Calculated properties

Crystal & Space group & System & Method & Result \\
\hline
Ag1 Sc4 Zn1 & P4/mmm, No. 123 & - & HSEsol & density of states within about 0.2 eV of the Fermi energy 0.964 states/eV per atom \\
Ba1 Bi3(311) surface & Pm3̄m, No. 221 & 4.6 Å thick & HSE06 & density of states within about 0.2 eV of the Fermi energy 0.441 states/eV per atom \\
Al5 W2(100) surface & P4/mbm, No. 127 & 18.2 Å thick & MS0 & density of states within about 0.2 eV of the Fermi energy 0.471 states/eV per atom \\
Fe1 Mn4 Ni4 Pt1 & - & (110)-oriented film, thickness ≈ 9 Å, indices referred to the ordered cell & PBEsol & density of states within about 0.2 eV of the Fermi energy 0.675 states/eV per atom; spin polarization near the Fermi level -38.37 %; largest local spin magnetic moment μ_spin 3.916 μB \\
Al3 Cu1 Ni2 & P4/mmm, No. 123 & - & PBEsol & density of states within about 0.2 eV of the Fermi energy 0.319 states/eV per atom; G_H 70.60 GPa; E_VRH 184.5 GPa; elastic stiffness constant C11 200.2 GPa; elastic stiffness constant C12 148.2 GPa; elastic stiffness constant C13 132.6 GPa \\
Mn1 Mo1 V2 & - & (110)-oriented film, approx. thickness 8 Å, Fe instead of the outermost Mn & PBEsol & density of states within about 0.2 eV of the Fermi energy 1.025 states/eV per atom; spin polarization near the Fermi level -2.30 % \\
V5Cu & Cmmm & (010) surface, 6.0 Å film & vdW-DF-cx & density of states within about 0.2 eV of the Fermi energy 1.965 states/eV per atom \\
S10 Ta1 Zr4 & C2/m, No. 12 & two-dimensional (2D) nanosheet, 2-layer & r2SCAN+D3(BJ) & density of states within about 0.2 eV of the Fermi energy 0.276 states/eV per atom \\
C1 Ge9(112̄0) surface & R3m, No. 160 & 5.8 Å thick & r2SCAN & density of states within about 0.2 eV of the Fermi energy 0.233 states/eV per atom \\
TiV2C2 & Immm & (010) surface, 6.0 Å film & PBEsol & density of states within about 0.2 eV of the Fermi energy 0.718 states/eV per atom \\
Au1 C2 Cr4 Ga1 & P6̄m2, No. 187 & - & r2SCAN & density of states within about 0.2 eV of the Fermi energy 0.963 states/eV per atom; G_H 92.44 GPa; E_VRH 241.6 GPa; elastic stiffness constant C11 350.7 GPa; elastic stiffness constant C12 120.8 GPa; elastic stiffness constant C13 147.4 GPa \\
Ba1 Pd2 Sb2 & - & (100)-oriented film, approx. thickness 7 Å, Ni instead of the outermost Pd & HSE06 & density of states within about 0.2 eV of the Fermi energy 0.466 states/eV per atom \\